DFT results

hexagonal lanthanum(III) oxide, N substitutional on O next to a N substitutional on O (N$_{\mathrm{O}}$–N$_{\mathrm{O}}$), ground-state configuration in each charge state by r²SCAN (remark: not checked against measurements) -> relaxation volume (charge state +2, electron reservoir at the VBM) 16.8 Å³, relaxation volume of the defect with charge +2, electron chemical potential at the CBM 17.4 Å³
transition state of the gas-phase reaction Hf(CH3O)(MeCp)2(CH3) + B(OH)(OSiH3)2 → Hf(OB(OSiH3)2)(CH3O)(MeCp)(CH3) + MeCpH, singlet path; second reactant: a molecular model of boron's hydroxyl; surface modeled: silica; MeCpH: 1-methylcyclopentadiene by ωB97X-D3(BJ) -> imag. freq. (abs. value) 1155 1/cm, Hirshfeld fragment charge (first reactant) 0.14 e
the hcp Ru(0001) / about 10 Å of melt-quenched Ta / hcp Ru(0001) junction, the lowest in energy of 3 small samples, listed from the bottom up, close-packed rows parallel by r²SCAN (remark: this method missed its lab check; a learned potential made the glass; the parted faces rebuild; it has moments that may be an artifact) -> relaxed W$_{sep}$ at the weakest rigid cut 4.48 J m⁻²
low-density amorphous InGaZnO$_{4}$ (5.24 g/cm³), H atom (neighbours Zn at 1.59 Å (which has 3 O), Zn at 1.71 Å (3 O); nearest O at 2.67 and 2.88 Å) at interstitial H (charge -1; as H on metal; nearest metals Zn at 1.6 Å, Zn at 1.7 Å, In at 3.3 Å, Zn at 3.4 Å and Zn at 3.4 Å) by HSE06 on r2SCAN geometries (remark: such values missed their lab check, which had only other elements; a learned potential made the glass; usually not the lowest form at this charge) -> C_Q(²H) 0.081 MHz, EFG asymmetry parameter η 0.32
gaseous SiCl(NMe2)3⁺, doublet, cation of: chlorotris(dimethylamino)silane by ωB97X-D3(BJ) -> zero-point energy 6.860 eV
amorphous SiO$_{2}$ surface with an OH density of 4.1 nm⁻², reaction O-H* + HfCp(NMe2)3 → O-Hf(C5H5)(NMe2)2* + HNMe2 (HfCp(NMe2)3 = (cyclopentadienyl)tris(dimethylamido)hafnium) at a full inhibitor layer of acetic acid (bound by AcOH + OH* → C2H3O2* + H2O; 3.4 per nm²), less one molecule per cell,, A = 1.45 nm², P = 10 Pa by transition-state theory on r2SCAN+rVV10 (remark: not checked against measurements; from a constrained structure, not a true saddle; one patch of a glass that a learned potential made; the slab has a lower form; with estimated vibrations) -> log10(r$_{net}$ / s⁻¹) per site at 150 °C, competing reactions neglected -1.9, log10(r$_{net}$ / s⁻¹) per site at 250 °C, competing reactions neglected -2.5, log10(r$_{net}$ / s⁻¹) per site at 350 °C, competing reactions neglected -2.9
the reaction B2* → 2 B* on Si-terminated IrSi(011) (axes b < a < c) by rev-vdW-DF2 (remark: this method missed its lab check) -> activation energy from the adsorbed reactant 1.36 eV
(2×1)-reconstructed Si(001) with all other surface sites left bare, band of the bend of SiH bonded to three Si (2 modes per cell) at the reacting site before the step H* + H* → H2(g) (at neighbouring atoms of two dimers in one row (Si-H and Ge-H)), 2.4 nm² per periodic cell by r2SCAN+rVV10 -> lowest harmonic normal-mode frequency within the band 615 1/cm, harmonic wavenumber of the highest mode in the band 621 1/cm